DFT results

compound & symmetry & functional & V/N [Å³/atom] \\
\hline
ZnCo$_2$Y$_3$ & P4/mmm & PET-OMat-S (machine-learned potential) & 20.2 \\
CsCdTlCl6 & P312 & PBEsol & 33.9 \\
InHgTlBr$_5$Cl & P1 & SevenNet-l3i5 (machine-learned potential) & 36.8 \\
SrIn2I4 & C2/m & PET-MAD-S 1.6 (machine-learned potential) & 43.9 \\
Rb$_3$TeF & Pm-3m & PET-MAD-S 1.6+D3(BJ) (machine-learned potential) & 32.6 \\
CaBa$_2$B$_2$Se$_3$S$_3$ & P1 & r2SCAN & 25.9 \\
CaSrI$_4$ & P2/m & HSE06+D3 & 44.7 \\
HgZn$_5$Cd$_2$S$_2$Te$_6$ & Amm2 & Stillinger-Weber (force field) & 28.0 \\